aqueous conversion of [Sr(C6H6O7)(H2O)6] (dodecahedral, singlet, ligand bound by 2 carboxyl O, protonated at alcohol O and carboxyl O) to [Sr(C6H6O7)(H2O)7] (dodecahedral, singlet, ligand bound by 1 carboxyl O, protonated at alcohol O and carboxyl O), balanced by liquid water; ligand, in any protonation state: citrate | ωB97M-V/SMD//B3LYP-D4 with no outer waters (remark: not checked against measurements) | standard Gibbs energy change (ΔG°, 25 °C) 7.5 kJ/mol
polar orthorhombic (Pca21) Hf0.5Zr0.5O2 with Sr on 6.25% of the cation sites and compensating vacancies on 3.12% of the O sites, (001) film at 0% biaxial strain, one quasi-random Hf15Zr15Sr2O62 cell, uniform polarization reversal with oxygen crossing the cation planes, through Pbcm | r2SCAN+rVV10 (remark: this method missed its lab check; real films switch at far lower fields) | Ec (intrinsic, max. path slope, forward) 17.1 MV/cm | intrinsic coercive field from the maximum slope of the switching path, backward 17.4 MV/cm
hydrolysis of the Si–O bond in the SiO2 cluster model Si(OH)2F-OSi(OH)3 by H2O in aqueous solution, neat H₂O, associative path, 6 added explicit H₂O | ωB97M-V/C-PCM//B3LYP-D4 (remark: this method missed its lab check) | relative Gibbs energy of the pre-reactive complex (25 °C, separated reactants as zero) -3.5 kJ/mol | first transition-state free energy referenced to the reactants at infinite separation (silicon–oxygen bond formation, 25 °C) 30.1 kJ/mol | free energy of intermediate 1 (adduct) at 25 °C with respect to the separated reactants 29.8 kJ/mol | Gibbs free energy of the second intermediate (adduct) relative to the separated reactants at 25 °C 38.3 kJ/mol | TS3 free energy referenced to the free reactants (H transfer, 25 °C) 45.3 kJ/mol | Gibbs free energy of the third intermediate (adduct) relative to the separated reactants at 25 °C 41.1 kJ/mol
GaF3(01-12) at its sixfold site, ligand transfer F* + SiCl2(CH3)2 → Cl* + SiFCl(CH3)2, which hands Cl to a top Ga atom (originally bonded to 6 F), 2.01 nm² cell | r2SCAN+rVV10 | length of the newly formed Cl-Ga bond in the product 2.13 Å
clean Si(100)-p(2×2) with buckled dimers, band of the skeletal bend at CH bonded to two C and Hf (the lower in wavenumber of 2 such; 2 modes per cell) at the reacting site after the step HfCp(NMe2)3 → Hf(C5H5)(NMe2)2* + NMe2*, computational cell 1.2 nm² in area | r2SCAN+rVV10 (remark: not checked against measurements; the product may have lower forms) | out-of-plane IR intensity per cell 0.0 km/mol
4H-SiC (space group P63mc), O on C's site next to Si on C's site, 4H polytype, charge +1, spin 1/2, on the hexagonal site of C and the quasi-cubic site of C, about Cs symmetry, nucleus: C with 4 Si at 1.87 to 1.88 Å, 1.87 Å from the atom with the most spin | HSE06 (remark: this charge is never the stable one) | carbon-13 contact hyperfine coupling 9.58 MHz | ¹³C anisotropic hyperfine parameter b (A∥ = a + 2b) 3.66 MHz | atomic spin population (Voronoi partitioning) 0.042 electrons | s-orbital spin population in the atom's PAW sphere 0.002 electrons | p-projected spin magnetization within the atom's PAW sphere 0.011 electrons
hydroxyl-terminated monoclinic-phase ZrO2(001) carrying 7.5 bridging OH groups per nm², after 5.6 OH groups per nm² were each replaced by one Br, reaction OH(surface) + 1/2 Br2(g) → Br(surface) + 1/2 O2(g) + 1/2 H2(g), periodic surface cell, 1.07 nm² in area | rev-vdW-DF2//r2SCAN+rVV10 (remark: not checked against measurements) | mean ΔE_rxn from zero up to this coverage 2.02 eV
2H-MoS2 (space group P63/mmc), interstitial P | DD-RSH-CAM (remark: a lower state may be missing; this method missed its lab check on levels) | configuration-coordinate crossing-point barrier for electron capture by the 0 charge state 3.89 eV
bixbyite In2O3 (space group Ia-3, cubic), technetium on the indium site, charge +2, spin 1, on the In site with 6 O at a mean 2.19 Å, about C2 symmetry, nucleus: In with 6 O at 2.10 to 2.37 Å, 3.41 Å from the atom with the most spin, mean of 2 alike | r2SCAN on HSE06 geometries (remark: the isotropic part lacks core polarization) | indium-115 isotropic HFC constant 50.6 MHz | ¹¹⁵In dipolar hyperfine coupling T (A∥ = A_iso + 2T) 1.49 MHz
short-circuited Ir(001)/PbZr0.5Ti0.5O3(001)/Ir(001) capacitor with a tetragonal P4mm film, 17 cation planes thick, ending in PbO, ordered alloy, fcc Ir strained to fit the film, abrupt single-domain model | PBEsol on r2SCAN+rVV10 geometries (remark: not checked against measurements) | through-thickness electric field in the film (positive along P, negative against it) 0.2 MV/cm
thermal ALD of CoSi2 on Si-terminated CoSi2(111) from CoH(PF3)4, then SiH3N(CH3)2, doses: 10 Pa for 2 s then 100 Pa for 10 s, with 5 s purges | a mean-field microkinetic model on rev-vdW-DF2 (worse than guessing on published processes) (remark: this model missed its lab check; growth from the precursor alone may be false; saturation is unsure, as dense layers rebuild the surface; no growth of CoSi2; that may be false, as this functional puts deposition too far uphill) | net growth per cycle of cobalt at a deposition temperature of 100 °C 0.00 atoms/nm² | net growth per cycle of silicon at a deposition temperature of 100 °C 0.00 atoms/nm² | net growth per cycle of cobalt at a deposition temperature of 200 °C 0.00 atoms/nm² | net growth per cycle of silicon at a deposition temperature of 200 °C 0.00 atoms/nm²
Ti5Si3 (space group P6_3/mcm, hexagonal), F_i migration, fastest direction: [001] | r2SCAN + harmonic transition-state theory (remark: not checked against measurements) | log10 of the diffusion coefficient in m²/s at 100 °C -32.0 | log10 of the diffusion coefficient in m²/s at 400 °C -20.7 | log10 of the diffusion coefficient in m²/s at 800 °C -15.5 | Arrhenius activation energy Ea of diffusion at 400 °C 1.87 eV | log₁₀ of the diffusivity prefactor in m²/s at 400 °C -6.7